NbBi2LiO6 (Pm) by SevenNet-0 (machine-learned potential) → E_f -1.81 eV per atom
ordered HfSe1.25S0.75, ultrathin sheet by DFT (LDA) → E_f -1.44 eV per atom
InAl2GaO6 (R3) by MACE-MPA-0 (machine-learned potential) → E_f -2.46 eV per atom
Zr2CN (R-3m) by PET-OMat-S (machine-learned potential) → E_f -1.42 eV per atom
1T-PtSe2, ultrathin sheet, 1L nanosheet by DFT-PBE (remark: doubtful: it includes the strain energy of another functional's geometry) → E_f -0.39 eV per atom
Ni4SiGe3 (Pm) by DFT-PBEsol (remark: doubtful: it includes the strain energy of another functional's geometry) → E_f -0.41 eV per atom
SnHf3Se8 (P-3m1), ultrathin sheet, 1L nanosheet by PBE+D3(BJ) → E_f -0.95 eV per atom
HfSc2BaO6 (Pmc21) by DFT (LDA) (remark: doubtful: it includes the strain energy of another functional's geometry) → E_f -3.80 eV per atom
NiNb4Si (P4/mcc) by BLYP → E_f -0.26 eV per atom
WSiO4 (I41md) by DFT (r2SCAN) → E_f -2.27 eV per atom
Pb3SnCs4Br12 (Im-3m) by PET-OMat-S+D3(BJ) (machine-learned potential) → E_f -1.53 eV per atom
CoSnO3 (R-3) by PBE+rVV10L (remark: doubtful: it includes the strain energy of another functional's geometry) → E_f -1.25 eV per atom